r2SCAN meta-GGA gives tetragonal TaRuRhGe in #119 a formation energy per atom of -0.48 eV per atom. r2SCAN meta-GGA gives Gd3Mg3HgIn2 in P-62m a formation energy per atom of -0.49 eV per atom.